Simulation summary

baddeleyite (ZrO2), complex of the hydrogen interstitial and an oxygen interstitial, charge 0, spin 1/2, about C1 symmetry, nucleus: Zr with 7 O at 2.04 to 2.30 Å, 2.22 Å from the atom with the most spin / HSE06 (remark: this charge is never the stable one; the isotropic part lacks core polarization) / axial ⁹¹Zr hyperfine coupling b (A∥ = a + 2b): 0.50 MHz
ZrHfO4 (space group Pc, #7), complex of substitutional fluorine on the oxygen site and the hydrogen interstitial, polar orthorhombic phase, Hf and Zr in alternate (001) planes, charge +1, spin 1/2, on the O site with 1 Hf and 2 Zr at a mean 2.11 Å, about C1 symmetry, nucleus: Zr with 7 O at 2.07 to 2.21 Å, 3.34 Å from the atom with the most spin / r²SCAN on HSE06 geometries (remark: hardly checked against measurements for such a metal; this charge is never the stable one; the orbital term is left out, and may be large; the isotropic part lacks core polarization; in a test radical the isotropic part was over 25% off the all-electron value) / axial ⁹¹Zr hyperfine coupling b (A∥ = a + 2b): -2.87 MHz